First-principles data

Compound & Symmetry & System & Theory & Remark & Result \\
\hline
MgO & Fm-3m & N on O's site next to Sc on Mg's site, charge 0, atom: N with 1 Sc at 2.00 Å and 5 Mg at 2.10 Å, part of the defect & r2SCAN ΔSCF & such values missed their lab check & N 1s binding energy minus that of nitrogen substituting for oxygen in charge state -1 1.09 eV; initial-state contribution to the N 1s core-level shift relative to substitutional N on the O site in charge state -1 1.28 eV; core-hole screening contribution to the N 1s binding-energy shift with respect to substitutional N_O with charge -1 -0.19 eV \\
amorphous HfO2 with 6.7 OH per nm² & - & N atom (in C4H12HfN2; bonded to 2 C and Hf) of the adsorbed product of the step O-H* + O-Hf(NMe2)3* → (O)2Hf(NMe2)2* + HNMe2 (earlier: Hf(NMe2)4 binds at O-H and loses NMe2 as HNMe2), coverage 0.84 per nm² & PBEsol ΔSCF on r2SCAN+rVV10 geometries & not checked against measurements; one small patch, and a learned potential made the glass; the product may have lower forms & ΔE$_{B}$(N 1s) vs. N bonded to 2 C and 1 Hf in Hf(NMe2)4(g) -0.92 eV \\